Calculated properties

RhNiZn2 [Fm-3m], (110)-oriented surface, thickness t = 6.2 Å by PBEsol -> electronic DOS in a window of about ±0.2 eV centered on the Fermi energy 0.638 states/eV per atom
HfSbS4 [C2/m] by rev-vdW-DF2 -> electronic DOS in a window of about ±0.2 eV centered on the Fermi energy 0.303 states/eV per atom
V5GaAl2 [I4/mmm], (100)-oriented surface, thickness t = 7.3 Å by HISS -> electronic DOS in a window of about ±0.2 eV centered on the Fermi energy 0.490 states/eV per atom
SrCa3Cu4 [P3m1], (11-20) surface, 4.2 Å film by HSE06 (remark: doubtful) -> electronic DOS in a window of about ±0.2 eV centered on the Fermi energy 0.409 states/eV per atom
Cu8Ge [I4/mmm], (100)-oriented surface, thickness t = 11.4 Å by HSE06 (remark: doubtful) -> electronic DOS in a window of about ±0.2 eV centered on the Fermi energy 0.226 states/eV per atom
Mg4AgCu [I422], (100)-oriented surface, thickness t = 13.0 Å by LDA -> electronic DOS in a window of about ±0.2 eV centered on the Fermi energy 0.451 states/eV per atom
W2IrRh, (110) film, about 8 Å thick by HSE06 -> electronic DOS in a window of about ±0.2 eV centered on the Fermi energy 0.732 states/eV per atom
ZrTiPdIn [P4mm] by HSEsol -> electronic DOS in a window of about ±0.2 eV centered on the Fermi energy 0.709 states/eV per atom, ⟨vF⟩ 3.612 10⁵ m/s
Hf2VS3Se3 [Cm], sheet, thickness 1 layer by rVV10 -> electronic DOS in a window of about ±0.2 eV centered on the Fermi energy 0.516 states/eV per atom, spin polarization near the Fermi level 88.58 %, largest local magnetic moment (spin contribution) 1.129 Bohr magnetons
Pd3Bi [Pmma], (100)-oriented surface, thickness t = 7.0 Å by r2SCAN -> electronic DOS in a window of about ±0.2 eV centered on the Fermi energy 0.546 states/eV per atom
Sr2YCu3O6 [P4/mmm], (101)-oriented surface, thickness t = 3.6 Å by PBEsol -> electronic DOS in a window of about ±0.2 eV centered on the Fermi energy 1.278 states/eV per atom
CaCuAl [I4/mmm], (100)-oriented surface, thickness t = 8.6 Å by MS0 (remark: doubtful) -> electronic DOS in a window of about ±0.2 eV centered on the Fermi energy 0.412 states/eV per atom